formula & case & method & remark & result \\
\hline
substitutional Sn impurity at a lattice site 2.2 Å beneath the (0001) surface of Ti & - & r2SCAN+rVV10 on rescaled rev-vdW-DF2 geometries & the same calculation in rev-vdW-DF2 missed its lab check on pure metals; magnetic, but relaxed without spin & substitution energy (Sn taken from solid α-Sn, Ti returned to solid Ti) -0.89 eV \\
one rhodium atom incorporated on the silicon sublattice in the outermost plane of the silicon-terminated (10-12) face of NbSi2 & Rh relaxes off the site & r2SCAN+rVV10 on rescaled rev-vdW-DF2 geometries & the same calculation in rev-vdW-DF2 missed its lab check on pure metals; metastable, as the impurity lies lower away from the site & substitution energy (Rh taken from solid Rh, Si returned to solid Si) 1.15 eV; segregation energy (from the like site 4.1 Å deep, negative if this site is favored) -0.33 eV \\
ferromagnetic Ni(100) with one Ni atom at a depth of 5.2 Å replaced by In & - & RPBE on rescaled rev-vdW-DF2 geometries & the same calculation in rev-vdW-DF2 missed its lab check on pure metals & substitution energy (In taken from gaseous InH3 minus 3/2 H2, Ni returned to ferromagnetic solid Ni) -1.39 eV \\
Pd in place of one Si atom 0.5 Å below the Si-terminated tetragonal WSi2(112) surface & - & rev-vdW-DF2 & this method missed its lab check on pure metals & substitution energy (Pd taken from solid Pd, Si returned to solid Si) -0.34 eV; segregation energy (from the like site 4.4 Å deep, negative if this site is favored) -2.27 eV \\
one iridium atom incorporated on the silicon sublattice in the outermost plane of the silicon-terminated (10-12) face of TaSi2 & Ir relaxes off the site & RPBE on rescaled rev-vdW-DF2 geometries & the same calculation in rev-vdW-DF2 missed its lab check on pure metals & substitution energy (Ir taken from solid Ir, Si returned to solid Si) 1.22 eV; segregation energy (from the like site 4.2 Å deep, negative if this site is favored) 0.07 eV \\
Zn in place of one Ni atom 1.4 Å below the Al-terminated NiAl(100) surface & - & BEEF-vdW on rescaled rev-vdW-DF2 geometries & the same calculation in rev-vdW-DF2 missed its lab check on pure metals; the clean slab may be magnetic & substitution energy (Zn taken from solid Zn, Ni returned to ferromagnetic solid Ni) 1.56 eV \\
δ-Ni2Si(100) slab in which one Ni atom 4.4 Å below the Ni-terminated surface is replaced by Rh & axes b < a < c & RPBE on rescaled rev-vdW-DF2 geometries & the same calculation in rev-vdW-DF2 missed its lab check on pure metals; the clean slab may be magnetic & substitution energy (Rh taken from solid Rh, Ni returned to ferromagnetic solid Ni) -0.34 eV \\
ε-TaN(10-11), N-terminated, with one N at 4.8 Å depth replaced by Hf & Hf relaxes off the site & RPBE on rescaled rev-vdW-DF2 geometries & the same calculation in rev-vdW-DF2 missed its lab check on pure metals; metastable, as a structure with a displaced host atom lies over 1 eV lower & substitution energy (Hf taken from solid Hf, N returned to gaseous NH3 minus 3/2 H2) 10.12 eV \\
single Mn_Ru defect on a site 3.9 Å under the stepped (10-15) surface of Ru & - & RPBE on rescaled rev-vdW-DF2 geometries & the same calculation in rev-vdW-DF2 missed its lab check on pure metals & substitution energy (Mn taken from a free Mn atom, Ru returned to solid Ru) -3.25 eV \\
Pd in place of one Si atom 5.4 Å below the Sc-terminated ScSi(010) surface & axes c < a < b & rev-vdW-DF2 & this method missed its lab check on pure metals; run without spin, though it may be magnetic & substitution energy (Pd taken from solid Pd, Si returned to solid Si) 0.52 eV \\
Hf in place of one Zr atom 4.3 Å below the Si-terminated ZrSi2(021) surface & axes c < a < b & RPBE on rescaled rev-vdW-DF2 geometries & the same calculation in rev-vdW-DF2 missed its lab check on pure metals & substitution energy (Hf taken from solid Hf, Zr returned to solid Zr) 0.28 eV; segregation energy (from the like site 4.6 Å deep, negative if this site is favored) 0.01 eV \\
Sb_Mo in the outermost atomic layer of Mo(111) & - & RPBE on rescaled rev-vdW-DF2 geometries & the same calculation in rev-vdW-DF2 missed its lab check on pure metals & substitution energy (Sb taken from gaseous SbH3 minus 3/2 H2, Mo returned to solid Mo) -3.10 eV; segregation energy (from the like site 5.2 Å deep, negative if this site is favored) -3.28 eV \\
Pt atom occupying an Ta site in amorphous Ta39Al14N47 & mean over sites & RPBE on r2SCAN geometries & not checked against measurements; a learned potential made the glass & substitution energy (against bulk Pt and bulk Ta) 1.25 eV \\
Zr atom occupying an Nb site in amorphous Ni60Nb40 & mean over sites & r²SCAN & not checked against measurements; a learned potential made the glass; only 2 sites gave a value & substitution energy (against bulk Zr and bulk Nb) -0.38 eV \\
Ir in place of one Ti atom 4.2 Å below the Al-terminated γ-TiAl(110) surface & indices of the four-atom cell & r2SCAN+rVV10 on rescaled rev-vdW-DF2 geometries & the same calculation in rev-vdW-DF2 missed its lab check on pure metals; the slab may have a lower magnetic state & substitution energy (Ir taken from solid Ir, Ti returned to solid Ti) -0.53 eV \\
Sc in place of one Si atom 1.4 Å below the Si-terminated MnP-type RhSi(011) surface & axes b < a < c & rev-vdW-DF2 & this method missed its lab check on pure metals & substitution energy (Sc taken from solid Sc, Si returned to solid Si) 0.86 eV; segregation energy (from the like site 4.2 Å deep, negative if this site is favored) -0.08 eV \\